Task: estimate the r2SCAN+rVV10 result for Ag2CoSnS4 (space group I-4, no. 82).
Answer: largest spin moment on one atom 2.349 μB

Q: What does HSE06+D3(BJ) give for SrVI4 (space group P2/m, no. 10)?
A: The largest spin moment on one atom is 2.693 μB.

Q: What does DFT-HSE06 give for Sr3RuFe2O9 (space group P-3m1, no. 164) (+1% biaxial strain in the (11-20) plane)?
A: The largest spin moment on one atom is 3.965 μB.

Task: estimate the r2SCAN+D3(BJ) result for CuSn3Zn2O6 (space group Cmm2) (remark: doubtful).
Answer: largest spin moment on one atom 0.605 μB